Calculated properties

SnF(NH₂)₃ → SnF(NH₂)₂ + NH₂ (gas phase) | r2SCAN-D4//ωB97X-D3(BJ) (remark: not checked against measurements) | bond strength (BDE, 0 K): 2.77 eV
C₂HCl₃ → CCl₂ + CHCl (gas phase), parent molecule: trichloroethylene | CCSD(T)//ωB97X-D3(BJ) (remark: not checked against measurements; a ground state's spin is unsure; spin-contaminated) | bond strength (BDE, 0 K): 5.74 eV
the gas-phase dissociation TiO(OH)2 → TiO(OH) + OH | ωB97M-V//ωB97X-D3(BJ) (remark: not checked against measurements; unsure, as CCSD(T) disagrees) | bond strength (BDE, 0 K): 5.15 eV
the gas-phase dissociation TeF4 → TeF3 + F | CCSD(T)//ωB97X-D3(BJ) (remark: not checked against measurements) | bond strength (BDE, 0 K): 4.52 eV
gas-phase atomization of SiF to Si + F | r2SCAN-D4//ωB97X-D3(BJ) (remark: not checked against measurements) | bond strength (BDE, 0 K): 6.04 eV
gas-phase dissociation AlMe(OiPr) → Al(OiPr) + CH3 | ωB97M-V//ωB97X-D3(BJ) (remark: not checked against measurements) | bond strength (BDE, 0 K): 1.24 eV
vapor-phase elimination of atomic Br from IrClBr to give IrCl | CCSD(T)//ωB97X-D3(BJ) (remark: not checked against measurements; includes a large, rough spin-orbit shift) | bond strength (BDE, 0 K): 3.45 eV
vapor-phase elimination of atomic F from CoF₂ to give CoF | ωB97M-V//ωB97X-D3(BJ) (remark: not checked against measurements; a ground state's spin is unsure; spin-contaminated) | bond strength (BDE, 0 K): 5.25 eV